Calculated properties

1. GaInSbAs (Pm): HSE06+D3(BJ) (remark: doubtful: the step to a band edge, which was taken from another method's bands, may not hold here) computed electronic band gap 0.00 eV
2. (0001) germanium surface (P6₃/mmc), film thickness 7.4 Å: WC computed electronic band gap 0.00 eV
3. (101) ThCr2Si2-type Ni₂LaAs₂ surface, film thickness 3.8 Å: r2SCAN computed electronic band gap 0.00 eV
4. In₂SeS (Cm): LDA computed electronic band gap 0.34 eV